Simulation summary

Formula, Symmetry, Case, Theory, Average outward displacement of the defect's nearest neighbors [Å], Maximum displacement of a host atom from its unrelaxed position [Å]
Te-I, -, "V_Te^0 defect, 27 atoms/cell", PBE+D3(BJ), -0.221, 0.231
hexagonal SrGa2, P6/mmm, "V_Sr^0 defect, 24 atoms/cell", DFT (PBEsol), -0.011, 0.011
monoclinic SrSiN2, P21/c, "V_Si^0 defect, 32 atoms/cell", DFT (PBEsol), 0.249, 0.548
hexagonal ordered Ta0.5Nb0.5C, P-6m2, "V_Nb^0 defect, 32 atoms/cell", DFT (PBE), 0.078, 0.171
chalcopyrite ZnSiP2, -, "P_Zn^0 defect, 32 atoms/cell", DFT-LDA, 0.038, 0.053
Nb2W2S5Se3, P3m1, "neutral Nb-on-W antisite (next to 3 S and 3 Se), 48-atom cell", PBE+D3(BJ), 0.028, 0.040
trigonal GeSb4Te4, P-3m1, "V_Sb^0 defect (3-fold site), 36 atoms/cell", DFT (PBE), -0.034, 0.325
trigonal VWSi2C4, P3m1, "Vac_Si^0 defect (site 2 of 2), 32 atoms/cell", DFT (PBE), 0.230, 0.471
hexagonal VTaSe4, P-6m2, "Vac_Ta^0 defect, 24 atoms/cell", PBE+D3(BJ), -0.016, 0.092
monoclinic Y2TaNbO8, P2, "Nb_Y^0 defect (site 2 of 2), 24 atoms/cell", DFT (PBE), -0.030, 0.312
orthorhombic ordered Hf0.5Zr0.5C, Pmmn, "V_Zr^0 defect, 32 atoms/cell", DFT (PBEsol), 0.091, 0.097
trigonal ordered Ge0.75Si0.25, P3m1, "Si_Ge^0 defect (site 3 of 6), 32 atoms/cell", DFT (PBEsol), -0.034, 0.042
tetragonal ordered PtGe0.5Si0.5, P4mm, "Ge_Pt^0 defect (next to 4 Ge and 2 Si), 32 atoms/cell", DFT (PBEsol), 0.041, 0.108
rhombohedral PbRe2O6, R-3m, "V_O^0 defect (site 2 of 3), 27 atoms/cell", DFT (PBE), 0.034, 0.815
Ni3N, P6322, "neutral Ni vacancy, 24-atom cell", DFT (PBEsol), 0.044, 0.058
Ga3AlAs4, P3m1, "neutral Ga-on-Al antisite, 32-atom cell", DFT (PBEsol), 0.006, 0.010
trigonal Ga4Al2N5P, P3m1, "V_N^0 defect (site 5 of 5), 36 atoms/cell", DFT (PBE), -0.019, 0.298
orthorhombic ZrPtSi, Pnma, "V_Pt^0 defect, 24 atoms/cell", DFT (PBE), -0.081, 0.107
L12 ThRh3, -, "Th_Rh^0 defect, 32 atoms/cell", r2SCAN meta-GGA, 0.068, 0.215
hexagonal ordered Ge1.5Si1.5N4, P-6, "V_Si^0 defect, 28 atoms/cell", DFT (PBE), 0.126, 0.252
hexagonal TaW2C3, P-6m2, "V_C^0 defect (next to 6 W), 24 atoms/cell", r2SCAN meta-GGA, 0.026, 0.050
rhombohedral Ti2CN, R-3m, "V_N^0 defect, 28 atoms/cell", r2SCAN meta-GGA, 0.082, 0.086
Al6SbAs5, P31m, "neutral As vacancy (site 1 of 2), 36-atom cell", DFT (PBEsol), -0.269, 0.689
trigonal InGa3Se2S2, P3m1, "Se_S^0 defect (next to 3 In), 32 atoms/cell", PBE+D3(BJ), 0.023, 0.032